r2SCAN run on Ca3Ir4Ge4 (I-43m, No. 217) finished: plasma energy = 2.1 eV, root mean square Fermi speed = 0.21 ×10⁶ m/s, states of both spins at Fermi level = 0.75 per eV per atom, electron phonon coupling lambda = 0.79, transport electron phonon coupling = 0.84, phonon energy below which half of the transport coupling lies = 14 meV
r2SCAN+rVV10 and r2SCAN run on Ge8Se7S (P-1) finished: electron Frohlich coupling = 0.425, electron polaron binding = 11 meV, electron polaron mass = 0.30 m_e, hole Frohlich coupling = 0.708, hole polaron binding = 19 meV, hole polaron mass = 1.3 m_e
r2SCAN run on Ca5VN5 (Pbcm, No. 57), 300 K finished: lattice thermal conductivity (a) = 4.0 W/(m K), lattice thermal conductivity (b) = 4.2 W/(m K), lattice thermal conductivity (c) = 4.7 W/(m K)
HSE06 + spin-orbit coupling run on SrGaSbO (P63mc, No. 186) finished: undoped conductivity over relaxation time (a, 900 K) = 0.0018 ×10¹⁸ per Ω m s, undoped conductivity over relaxation time (c, 900 K) = 6.4e-05 ×10¹⁸ per Ω m s
r2SCAN+rVV10 run on CrAsSe4 (C2/m) finished: vibrational free energy (50 K) = 28 meV/atom, vibrational free energy (100 K) = 23 meV/atom, vibrational free energy (200 K) = 2 meV/atom, vibrational free energy (298 K) = -30 meV/atom, vibrational free energy (600 K) = -172 meV/atom, vibrational free energy (1000 K) = -420 meV/atom
r2SCAN+rVV10 run on Y2SiCl2 (P-3m1, No. 164) finished: rms displacement along one axis at 0 K (Y) = 0.040 Å, rms displacement along one axis at 0 K (Si) = 0.050 Å, rms displacement along one axis at 0 K (Cl) = 0.057 Å
r2SCAN run on Ca4P6N12S (I-43m, No. 217) (remark: signs depend on the cell's orientation) finished: second-harmonic coefficient (d14) = 1.43 pm/V
r2SCAN run on L10 MnAl, 600 K finished: median free path (heat carriers) = 9.4 nm, median speed (heat carriers) = 3.4 km/s, median lifetime (heat carriers) = 2.9 ps